First-principles data

Q: What does r2SCAN give for V$_{4}$MoCr$_{3}$ in Pmmm?
A: The CIE 1976 lightness is 80, the a* (CIELAB colour) is 0.00, the b* is -1 and the chroma C* is 1.